Computed values

[r²SCAN+rVV10] Pt2Se3Te (P3m1, no. 156), under 2 GPa: average DOS within approximately ±0.2 eV of the Fermi level = 0.276 states/eV per atom
[HSE06 hybrid DFT] Ni2CuIn4 (I4/mmm, no. 139): bulk modulus B = 100 GPa
[DFT-LDA] BaMg2In2 (I4/mmm, no. 139): theoretical band gap = 0.00 eV
[rVV10] WSTe (R3m, no. 160), biaxial ε∥ = -1%, (0001) plane: E(ε) − E(0) = 2.747 meV atom⁻¹, mean in-plane stress σ∥ (positive = tensile) = -1.989 GPa
[DFT (PBEsol)] CdZnSSe (R3m, no. 160): formation energy from the elements = -0.65 eV/atom
[DFT-LDA] Sn3Ge3SeS3Te2 (Cm, no. 8) (remark: doubtful: it includes the strain energy of another functional's geometry): Sn3Ge3Se4Te2–Sn3Ge3S4Te2 mixing energy (Cm endmembers as reference) = 0.071 meV atom⁻¹
[DFT-LDA] CaFe2Al3 (P4/mmm), on the lattice of CaRu2Al3: average DOS within approximately ±0.2 eV of the Fermi level = 1.016 states/eV per atom, spin polarization P close to the Fermi level = -51.20 %, highest spin magnetic moment among all atomic sites = 0.487 μB
[Tersoff (force field)] GeSi2 (I-4m2), -3% biaxial strain in the (001) plane: E(ε) − E(0) = 18.06 meV atom⁻¹, mean in-plane stress σ∥ (positive = tensile) = -4.701 GPa